DFT results

Task: estimate the DFT (PBEsol) result for K2CaMnV2O8 (space group No. 164).
Answer: me* 1.73 m_0

Task: estimate the r²SCAN+D3(BJ) result for AlSH (space group No. 1).
Answer: atomic volume 18.7 Å3/atom

Q: What does r2SCAN meta-GGA give for stannite Cu2CdSnTe4 (-1.5% [100] uniaxial strain)?
A: The atomic volume is 30.1 Å3/atom.

Task: estimate the SCAN+rVV10 result for Ti2AuAg intermetallic (space group No. 139).
Answer: density of states within about 0.2 eV of the Fermi energy 1.249 states/eV per atom and mean Fermi velocity ⟨vF⟩ 3.855 10⁵ m/s

Task: estimate the SevenNet-0+D3(BJ) (machine-learned potential) result for hafnium tin selenide (HfSn4Se10) (space group No. 164) (remark: doubtful: it relaxed to a cell whose proportions differ from the given one's by over 8%).
Answer: C44 8.31 GPa and Voigt-Reuss-Hill Poisson ratio ν_VRH 0.320

Task: estimate the SevenNet-l3i5 (machine-learned potential) result for In2BSbAs2 (space group No. 44).
Answer: θD^el 184.7 K

Q: What does r²SCAN+D3(BJ) give for tin platinum sulfide (SnPt4S10) (space group No. 12) (at 1.5 gigapascals)?
A: The atomic volume is 18.9 Å3/atom.

Q: What does DFT (PBEsol) give for beta-Li3N (space group P63/mmc) (+4.5% shear strain between [11-20] and [1-100])?
A: The hole effective mass (harmonic mean over directions) is 1.040 m_0, the strain energy Es is 2.164 meV atom⁻¹ and the shear stress component is 1.815 GPa.

Task: estimate the PET-OMAD-S (machine-learned potential) result for RhTi7 intermetallic (space group No. 225).
Answer: formation energy per atom -0.09 eV per atom

Task: estimate the DFT (PBEsol) result for rubidium ytterbium selenide (RbYbSe2) (space group No. 166) ((0001) plane strained biaxially by -1%) (remark: doubtful: two programs disagree under PBEsol).
Answer: atomic volume 29.3 Å3/atom

Q: What does r2SCAN meta-GGA give for calcium niobium boride (CaNbB4) (space group No. 191)?
A: The atomic volume is 10.5 Å3/atom.

Q: What does r2SCAN meta-GGA give for Ta6InBi (space group Pm-3) (remark: doubtful: the cell is unstable against strain in DFT)?
A: The B0 is 182 GPa.

Task: estimate the r²SCAN+D3(BJ) result for Hf2Ti2SnS10 (space group C2/m) (+2.4% biaxial strain in the (100) plane).
Answer: atomic volume 21.9 Å3/atom

Task: estimate the DFT (PBEsol) result for sodium lithium niobium telluride (NaLiNb2Te4) (space group No. 164) (at the lattice parameters of NaLiNb2Se4).
Answer: calculated direct band gap 1.137 eV

Q: What does r2SCAN meta-GGA give for tungsten germanide (WGe2) (space group No. 180)?
A: The formation energy per atom is 0.22 eV per atom.

Q: What does LAK give for Al4As3Sb (space group No. 160) (under uniaxial strain of +2% in the [0001] direction, other dimensions fixed)?
A: The hole effective mass (harmonic mean over directions) is 0.276 m_0, the strain energy Es is 4.352 meV atom⁻¹ and the axial stress under uniaxial loading (tensile positive) is 2.730 GPa.

Task: estimate the r2SCAN meta-GGA result for barium iron cobalt phosphide (BaFeCoP2) (space group No. 119).
Answer: density of states within about 0.4 eV of the Fermi energy 0.464 states/eV per atom

Task: estimate the rVV10 result for C6H4INO (space group P21).
Answer: ρ 2.391 g/cm^3, mean NN distance 1.240 Å, unit-cell parameter a 7.812 Å, cell length b 3.991 Å, unit-cell edge length c 11.05 Å and conventional unit cell angle β 110.0 degrees

Task: estimate the optB88-vdW result for barium gold zinc phosphide (Ba3Au2Zn2P4) (space group No. 164) (remark: doubtful: it includes the strain energy of another functional's geometry).
Answer: formation energy per atom -0.86 eV per atom

Q: What does HSE06 hybrid DFT give for HfZr4Zn5 intermetallic (space group No. 123)?
A: The formation energy per atom is -0.28 eV per atom.

Q: What does r²SCAN+rVV10 give for Hf2IrSi2 (space group C2/m) (at 8 GPa)?
A: The density of states within about 0.2 eV of the Fermi energy is 0.414 states/eV per atom.

Task: estimate the PET-OMat-S (machine-learned potential) result for SrAu4Sn intermetallic (space group No. 216).
Answer: softest optical mode frequency at q = 0 (negative if unstable) 10.98 cm⁻¹

Q: What does WC give for HgMnSeTe (space group No. 115) (remark: not the ground state)?
A: The calculated energy band gap is 0.00 eV.

Q: What does DFT (PBEsol) give for Zn5S2Se2Te (space group P-1)?
A: The formation energy per atom is -0.41 eV per atom.

Task: estimate the WC result for magnesium mercury telluride (MgHg2Te3) (space group No. 9).
Answer: hole effective mass (harmonic mean over directions) 0.104 m_0

Task: estimate the HSE06 hybrid DFT result for cesium sodium niobium oxide (CsNa2NbO4) (space group No. 121).
Answer: calculated direct band gap 5.460 eV

Task: estimate the r2SCAN meta-GGA result for Hf4RuRh intermetallic (space group No. 123) (remark: doubtful).
Answer: unit-cell edge length c 10.49 Å

Task: estimate the DFT-LDA result for iron iridium nickel silicide (Fe2Ir5Ni2Si) (space group No. 123).
Answer: formation energy per atom -0.09 eV per atom

Q: What does DFT-LDA give for SrTiV2O8 (space group C2/m) (remark: doubtful: it includes the strain energy of another functional's geometry)?
A: The formation energy per atom is -3.04 eV per atom.

Task: estimate the r²SCAN+D3(BJ) result for Hf2TaSe4Te2 (space group No. 12) ([010]–[001] shear strain: +2.25%).
Answer: mean NN distance 2.663 Å, shortest Se nearest-neighbour distance 2.619 Å and maximum first-shell bond length around selenium 2.699 Å

Task: estimate the BEEF-vdW result for vanadium molybdenum selenide (V2MoSe6) (space group No. 2) (ordered, space group P-1) (remark: doubtful: it includes the strain energy of another functional's geometry).
Answer: formation energy per atom -0.57 eV per atom

Task: estimate the DFT (PBEsol) result for cobalt platinum germanide (Co6PtGe4) (space group No. 156).
Answer: C13 136.7 GPa, C33 224.0 GPa, C44 36.37 GPa, highest spin moment of any atom 1.384 μB, Voigt-Reuss-Hill Poisson ratio ν_VRH 0.390 and longitudinal sound speed in the polycrystalline material 4.956 km s⁻¹